NiCoFe2 (space group #63) (fixed Fe2CoPd cell) was studied in DFT-LDA, where its N(E) within ~0.2 eV of EF equals 0.995 states/eV per atom, its spin polarization near EF equals -67.93 % and its maximum site-projected spin moment equals 2.746 μB.
Within DFT (r2SCAN), Pt (space group Fm-3m) is found to have an incompressibility of 265 GPa. Experiment gives it a bulk modulus of 279 GPa.
A two-dimensional structure of TiHfSe2Te2 (fixed HfZrSe2Te2 cell) was studied in DFT (r2SCAN) (remark: doubtful), where its N(E) within ~0.2 eV of EF equals 0.161 states/eV per atom.
VSiC2 (space group P3m1) was studied in DFT (r2SCAN), where its calculated density equals 3.941 g/cm^3, its ⟨dNN⟩ equals 1.900 angstrom, its cell parameter a equals 3.110 angstrom, its cell parameter along the c axis equals 10.37 angstrom and its average distance from the V site to its 4 nearest neighbors equals 1.942 angstrom.
AlInO3 (space group #161) was studied in AM05, where its conduction-band effective mass equals 0.29 m_e.
ordered Zn0.5Hg0.5S (space group #115) was studied in Stillinger-Weber (force field), where its min. optical phonon freq. at Γ (imag. as negative) equals 93.65 cm-1.
Ni3MoLi2O8 (space group #186) was studied in DFT (r2SCAN), where its magnetic moment per atom equals 0.29 μB per atom.
InCu2ScO4 (space group #164) was studied in MACE-MPA-0 (machine-learned potential) (remark: without LO-TO splitting), where its highest Γ-point phonon frequency equals 679 cm-1.
TiZr4HfN6 (space group #6) was studied in DFT (PBEsol), where its atomic volume equals 11.3 Å³ per atom.
ordered K0.5Na0.5F (space group #166) was studied in PBE0@PBE, where its theoretical VBM–CBM gap equals 9.16 eV.
Within SCC-DFTB (tight binding), Si-XII (under 7.5 GPa) is found to have a min. optical phonon freq. at Γ (imag. as negative) of 126.5 cm-1.
Within PBE+D3(BJ), AuSb2GaSe5 (space group #156) is found to have a formation energy of -0.24 eV/atom.
A two-dimensional structure of AsSbSeTe2 was studied in PET-OMAD-S (machine-learned potential), where its formation energy equals -0.10 eV/atom.
Within CHGNet 0.3.0 (machine-learned potential), AlBP2 (space group #6) (ε_[001] = -0.5%, uniaxial) is found to have an atomic volume of 15.7 Å³ per atom.
Within DFT (PBE), CoSrSi2 (space group #139) (under 4 GPa) is found to have a N(E) within ~0.2 eV of EF of 0.438 states/eV per atom.
FeNiBi2O8 (space group Imm2) was studied in PBE+U, where its atomic volume equals 12.5 Å³ per atom.
Within DFT (r2SCAN), Zr2CSi (space group #59) is found to have a N(E) within ~0.2 eV of EF of 0.226 states/eV per atom.
ReMoS4 (space group #187) was studied in rVV10, where its cell parameter a equals 3.244 angstrom, its cell parameter along the c axis equals 12.18 angstrom, its calculated density equals 6.138 g/cm^3 and its ⟨dNN⟩ equals 2.433 angstrom.
ordered InP0.6As0.4 (space group #119) was studied in GFN1-xTB (tight binding), where its min. optical phonon freq. at Γ (imag. as negative) equals 30.35 cm-1.
SnGe3 (space group P63mc) (+1% biaxial strain in the (0001) plane, other dimensions held) was studied in DFT (r2SCAN) (remark: without LO-TO splitting), where its highest Γ-point phonon frequency equals 257 cm-1.
Within GFN1-xTB (tight binding), MoWS2Se2 (space group #187) ((0001) biaxial strain, ε = -1.2%) (remark: doubtful: it relaxed to a cell whose proportions differ from the given one's by over 8%) is found to have a min. optical phonon freq. at Γ (imag. as negative) of 21.73 cm-1.
Within DFT (PBEsol), NbTaO5 (space group #6) (ε_[100] = +2%, uniaxial) (remark: doubtful) is found to have a conduction-band effective mass of 0.72 m_e.
Ta3W2 (space group #69) (ε_[100] = -3%, uniaxial) was studied in DFT-LDA, where its N(E) within ~0.2 eV of EF equals 0.818 states/eV per atom.
Within DFT (PBEsol), Al2YGe2 (space group #164) is found to have a N(E) within ~0.2 eV of EF of 0.306 states/eV per atom.